DFT results

When the point defect Gd(Ba) in barium zirconium fluoride (BaZr2F10) in C2/c is calculated with r2SCAN with HSE06 band edges (remark: further charges may be stable), the ZPL position for hole capture by a center of charge 0 is 6.32 eV, the Franck-Condon shift d_FC for capture of a hole by a center of charge 0 is 1.51 eV, the ⟨ħω⟩ (h⁺ capture, initial q = 0) is 57 meV, the lower bound on the HR factor for hole capture at charge 0 is 26.4, the classical hole capture barrier from the configuration coordinate diagram (initial charge 0) is 3.81 eV and the emission maximum assuming radiative hole capture by a center of charge 0 is 4.81 eV. When the point defect Mg(i) in MgMoO4·H2O in P-1 is calculated with r2SCAN with HSE06 band edges (remark: further charges may be stable), the ZPL position for hole capture by a center of charge +1 is 4.04 eV, the Franck-Condon shift d_FC for capture of a hole by a center of charge +1 is 1.03 eV, the ⟨ħω⟩ (h⁺ capture, initial q = +1) is 89 meV, the lower bound on the HR factor for hole capture at charge +1 is 11.6, the classical hole capture barrier from the configuration coordinate diagram (initial charge +1) is 2.21 eV and the emission maximum assuming radiative hole capture by a center of charge +1 is 3.01 eV. When the point defect N(i) in Zn4P6ON12 in I-43m is calculated with r2SCAN with HSE06 band edges, the ZPL position for hole capture by a center of charge -1 is 3.18 eV, the Franck-Condon shift d_FC for capture of a hole by a center of charge -1 is 1.21 eV, the ⟨ħω⟩ (h⁺ capture, initial q = -1) is 56 meV, the classical hole capture barrier from the configuration coordinate diagram (initial charge -1) is 0.80 eV, the emission maximum assuming radiative hole capture by a center of charge -1 is 1.97 eV and the 300 K emission peak width (FWHM) for capture of a VBM hole by the -1 charge state is 0.69 eV. We ran r2SCAN with HSE06 band edges on the point defect V(O) in orthorhombic CaGe2O5 (4f site at (0, 0.5, 0.29)) (remark: further charges may be stable) and found that its ZPL position for hole capture by a center of charge 0 is 3.33 eV, its Franck-Condon shift d_FC for capture of a hole by a center of charge 0 is 1.47 eV, its ⟨ħω⟩ (h⁺ capture, initial q = 0) is 55 meV, its lower bound on the HR factor for hole capture at charge 0 is 26.5, its classical hole capture barrier from the configuration coordinate diagram (initial charge 0) is 0.59 eV and its emission maximum assuming radiative hole capture by a center of charge 0 is 1.86 eV.